First-principles data

We ran r2SCAN on Na2LiAu3 (P63/mmc) and found that its formation energy per atom is -0.45 eV per atom.
When ordered Sr0.75Ca0.25Zn2 (R3m) is calculated with r2SCAN, the formation energy per atom is -0.18 eV per atom.
When Mg2Cu3Al (P63/mmc) is calculated with r2SCAN, the formation energy per atom is -0.23 eV per atom.
When GdPdCd (P-62m) is calculated with r2SCAN, the formation energy per atom is -0.69 eV per atom.
We ran r2SCAN on SrCu2 (I41/amd) and found that its formation energy per atom is -0.03 eV per atom.
We ran r2SCAN+rVV10 on LiAg2SbSe4 (I-4) and found that its formation energy per atom is -0.37 eV per atom.
We ran r2SCAN on YRh6P4 (P-6) and found that its formation energy per atom is -0.98 eV per atom.
When Sn2Te3 (P-1) is calculated with r2SCAN+rVV10, the formation energy per atom is -0.14 eV per atom.